AlH2Cl* on W(110) / rev-vdW-DF2 (remark: some starts fell apart, so it may be short-lived) / shortest adsorbate-to-substrate Al–W bond distance: 2.65 Å / shortest adsorbate-to-substrate H–W bond distance: 1.82 Å / d_Al–Cl of the adsorbed species: 2.11 Å / d_Al–H of the adsorbed species: 1.83 Å